Simulation summary

PBE run on SiGeN2O in Cc finished: average distance from Ge to its 4 nearest neighbors = 1.827 Å, average distance from Si to its 4 nearest neighbors = 1.715 Å
PBEsol run on Ge2 O6 Ti1 in No. 21 finished: average distance from Ge to its 4 nearest neighbors = 1.741 Å